Q: What does DFT-r2SCAN give for a Zn atom (bonded to 4 O; 3.86 Å from the defect) at interstitial H (charge -1; as H on metal; nearest metals Zn at 1.6 Å, Ga at 1.7 Å, Ga at 3.1 Å, Zn at 3.2 Å and Zn at 3.4 Å) in amorphous Ga-Zn-O with Ga:Zn = 1:5 (remark: such values missed their lab check; a learned potential made the glass; usually not the lowest form at this charge)?
A: The zinc-67 quadrupolar coupling C_Q is -27.9 MHz and the ηQ is 0.54.